Calculated properties

1. half-Heusler SnRhNb: PBEsol calculated electronic band gap 0.68 eV
2. TlHg2AgTe4 (space group I-42m, no. 121): LAK calculated electronic band gap 0.00 eV
3. ScAlRu2 (space group Fm-3m): HSE06 calculated electronic band gap 0.00 eV
4. B20 chromium monosilicide: LDA calculated electronic band gap 0.00 eV; vs lab value: band gap 0 eV (metallic, no gap)
5. AlSe (aluminum monoselenide) (space group R3m, no. 160): HSE06+D3(BJ) calculated electronic band gap 1.88 eV
6. HfTiS4 (space group C2/c): HSE06 calculated electronic band gap 1.21 eV
7. B3As2Sb (space group I-4m2, no. 119), under biaxial strain of -2% in the (001) plane: WC calculated electronic band gap 0.58 eV
8. TaLaCa2O6 (space group R-3, no. 148): DD-RSH-CAM+SOC calculated electronic band gap 6.69 eV
9. Au3Nb2Ta (space group P4/mmm, no. 123), lattice parameters set to TaNb2Rh3 values: HISS calculated electronic band gap 0.00 eV
10. Al2In3P3Sb2 (space group R3m, no. 160): HSE06 calculated electronic band gap 0.24 eV
11. Sr2GaTaO6 (strontium gallium tantalate) (space group C2/m, no. 12), lattice parameters set to Sr2InTaO6 values: r²SCAN calculated electronic band gap 4.30 eV
12. Ag2AuIn (space group F-43m): HSEsol calculated electronic band gap 0.00 eV